* CdGeRb [P21/c], (10-1) surface: r2SCAN work function φ 2.56 eV
* Al4Mn3Ru [Pmma]: r2SCAN mean energy for a set of vacant lattice sites 0.91 eV
* ZnAlSbTe [Pmm2]: r2SCAN ΔEf -0.38 eV per atom
* AuBiK2 [Cmcm]: r²SCAN+rVV10, without spin-orbit coupling, averaged at 300 K, over all directions average hole effective mass 1.44 mₑ